Relaxed structures from a DFT study of the gas-phase ligand exchange InH(CH3)2 + BH3 → InH2(CH3) + BH2CH3

They can include metastable forms and fragments. Learned potentials proposed many of the starting structures.

The products' complex (1 B, 2 C, 10 H and 1 In atoms, singlet), relaxed in ωB97X-D3(BJ):
14
pbc="F F F"
In 0.111 1.167 -0.563
C 2.179 1.649 -0.564
H 2.362 2.571 0.008
H 2.54 1.807 -1.591
H 2.751 0.829 -0.108
C -1.839 -1.565 0.561
H -2.611 -0.897 0.144
H -2.105 -1.752 1.615
H -1.925 -2.53 0.036
H -1.328 1.912 -1.095
B -0.355 -0.975 0.44
H 0.585 -1.605 0.858
H -0.29 0.159 1.071
H -0.075 -0.769 -0.812

The reactants' complex (1 B, 2 C, 10 H and 1 In atoms, singlet), relaxed in ωB97X-D3(BJ):
14
pbc="F F F"
In 0.135 0.304 0.134
C 1.83 -0.096 1.351
H 2.728 0.385 0.935
H 1.998 -1.181 1.401
H 1.678 0.29 2.371
C -0.989 1.982 -0.527
H -1.353 2.572 0.327
H -1.85 1.637 -1.117
H -0.368 2.639 -1.155
H -1.133 -1.221 0.352
B -0.779 -1.744 -0.76
H 0.12 -1.041 -1.337
H -1.746 -1.72 -1.476
H -0.272 -2.804 -0.498

An intermediate (1 B, 2 C, 10 H and 1 In atoms, singlet), relaxed in ωB97X-D3(BJ):
14
pbc="F F F"
In -0.81 0.874 -0.086
C 1.375 0.147 0.907
H 1.489 0.93 1.672
H 1.509 0.639 -0.087
H 2.271 -0.49 0.95
C -1.025 0.128 -2.059
H -2.046 -0.258 -2.203
H -0.32 -0.703 -2.203
H -0.837 0.905 -2.813
H -0.993 2.369 0.714
B 0.152 -0.945 1.208
H 0.202 -1.305 2.358
H -1.072 -0.452 1.252
H 0.107 -1.838 0.391
